Simulation summary

With HSE06 hybrid DFT, we obtain for triclinic CrZnY₂O₆ (space group P1̄) a sizes of the largest moments within atomic spheres (Cr) of 1.68 μB.

Calculations on monoclinic V₂Am₅O₁₂ (space group C2/m) with HSE06 hybrid DFT yield a sizes of the largest moments within atomic spheres (Am) of 5.38 μB and a sizes of the largest moments within atomic spheres (V) of 0.80 μB.

With HSE06 hybrid DFT, we obtain for orthorhombic InFeBa₂O₅ (space group Imma) a sizes of the largest moments within atomic spheres (Fe) of 3.70 μB and a sizes of the largest moments within atomic spheres (O) of 0.18 μB.

Calculations on SrCo3(CO3)4 (space group R3) with HSE06 hybrid DFT yield a sizes of the largest moments within atomic spheres (Co) of 2.64 μB.